Calculated properties

Ca10VO4(PO4)5F2 (space group Pm, No. 6)
functional: r2SCAN
formation energy per atom: -3.2 eV atom⁻¹

SrZn2GaAl (space group I4mm, No. 107)
functional: r2SCAN
real permittivity ε′ at 633 nm: 5.6
imaginary permittivity ε″ at 633 nm: 17

AcAlH6 (space group R-3m, No. 166)
functional: HSE06
calculated electronic band gap: 3.5 eV

CH6Cl6N3Sb (space group P21/c, No. 14)
functional: r²SCAN+rVV10
energy above the convex hull: 37 meV atom⁻¹
atomisation energy per atom: 3.42 eV atom⁻¹
D_calc: 2.35 g/cm³
DFT+SOC formation energy: -0.670 eV atom⁻¹

Rb2BaMgBi2 (space group Pmc21)
functional: r²SCAN+rVV10
magnitude of e²qQ/h at the Mg site: 3.31 MHz
frequency of the uppermost Mg NQR line: 0.939 MHz

rhodochrosite (MnCO3) (space group R-3c)
functional: r²SCAN+U
net spin moment: 0.0 μ_B/atom

Y3Cu2Zn4 (space group C2/m)
functional: r2SCAN
calculated electronic band gap: 0.0 eV

BaAuSe2 (space group P4mm)
functional: r²SCAN+rVV10
interband ε_2 at 3 eV: 2.7
interband ε_2 at 5 eV: 4.9